DFT results

Calculations on a C atom (bonded to 3 H and Ga) of intact adsorbed GaMe3 on AlN (0001) face with adsorbed fluorine (F/top-layer Al atomic ratio = 0.75) (adsorption density 1.00 nm⁻²) with r2SCAN ΔSCF on r2SCAN+rVV10 geometries (remark: not checked against measurements; the slab has an unscreened polarization field; at best metastable, as a reacted form is lower; a bond of the surface opens) yield a C 1s binding energy shift with respect to C bound to 3 H and one Ga in gaseous trimethylgallium of -0.05 eV, an initial-state effect on the C 1s BE shift relative to the C atom bonded to 3 H and Ga in GaMe3 vapor of 0.86 eV and a C 1s CLS final-state contribution (ref. C bonded to 3 H and Ga, gaseous TMGa) of -0.91 eV.
Calculations on B on Si's site next to Cl on C's site in 4H-SiC in P63mc (4H polytype, charge -1, C1 symmetry) with r²SCAN yield a mean B–C distance (defect B to 3 C neighbours) of 1.649 angstrom and a net integrated spin magnetization of 1 μ_B.
Calculations on polar orthorhombic (Pca21) ZrO2 with Ba on 6.25% of the cation sites and Ta on 12.5% of the cation sites (stress-free, one quasi-random Zr26Ta4Ba2O64 cell, uniform polarization reversal through the tetragonal structure) with r2SCAN+rVV10 (remark: this method missed its lab check; real films switch at far lower fields) yield an intrinsic E_c from the steepest slope of the path (forward) of 10.7 MV/cm and a backward-switching intrinsic E_c, from the steepest gradient of the energy–polarization path of 10.7 MV/cm.
With HSE06-D3(BJ)//r2SCAN+rVV10, we obtain for the reaction Si2Cl6(g) → SiCl3* + SiCl3* (dissociative adsorption; SiCl3 goes to the Si rest atom and SiCl3 to the Si adatom) at an adatom and the nearest rest atom (bare Si and bare Si) on clean Si(111) 2×2 surface with Si adatoms (lateral cell area of 1.54 nm²) (remark: not checked against measurements) an energy of the product relative to the separated reactants of -2.99 eV.
Calculations on an O atom (bonded to 4 In; 3.52 Å from the defect) at an O vacancy holding one H (charge -1; as H on metal; the missing O was bonded to 4 In; nearest metals In at 1.8 Å, In at 1.9 Å, In at 2.1 Å, In at 2.8 Å and Ga at 3.7 Å) in amorphous multicomponent oxide with In, Ga and Zn cations in a mole ratio of 5:1:3 with r²SCAN (remark: such values missed their lab check; a learned potential made the glass; it may ionize in a larger cell; metals trap two of the electrons, and in HSE06 such forms are almost never as stable as charge +1) yield a C_Q(¹⁷O) of -3.44 MHz and an EFG asymmetry parameter η of 0.75.
With r²SCAN, we obtain for the Ar(i) defect in titanium silicide (TiSi2) in Fddd (most stable configuration, Ar on the site of a displaced Si atom, 5 Ti and 10 Si neighboring Ar, host Si left off lattice positions) (remark: rough, from a coarse k-mesh) a relaxation volume ΔV_rel of 28.2 Å³.
Calculations on interstitial-type Cu defect near the boundary of non-crystalline Al2O3 on non-crystalline InGaZn4O7 (1.8 Å from interface 1 in a-Al2O3, bonded to 4 O for q = +3 and to 4 O for q = +1) with HSE06 (remark: one site in one model; not converged with the cell's size; this method missed its lab check) yield an E(+2/+1) − E_V, with E_V of amorphous InGaZn4O7 of 2.20 eV, a conduction band minimum of amorphous InGaZn4O7 minus the (+2/+1) charge transition level of 0.27 eV, an E(+2/+1) − E_V, with E_V of amorphous Al2O3 of 2.16 eV and a conduction band minimum of amorphous Al2O3 minus the (+2/+1) charge transition level of 3.28 eV.
With r2SCAN+rVV10, we obtain for a shorted capacitor of tetragonal (P4mm) PbZr0.5Ti0.5O3 (001) between Au(001) electrodes (17 cation planes thick, ending in PbO, ordered alloy, fcc Au strained to fit the film, abrupt single-domain model, planes counted from the interface that the polarization points away from) (remark: not checked against measurements) a local cation–anion polar displacement normal to the interface at cation plane 7 of 0.41 angstrom, a local cation–anion polar displacement normal to the interface at cation plane 8 of 0.31 angstrom, a local cation–anion polar displacement normal to the interface at cation plane 9 of 0.41 angstrom, a local cation–anion polar displacement normal to the interface at cation plane 10 of 0.31 angstrom, a local cation–anion polar displacement normal to the interface at cation plane 11 of 0.41 angstrom and a local cation–anion polar displacement normal to the interface at cation plane 12 of 0.31 angstrom.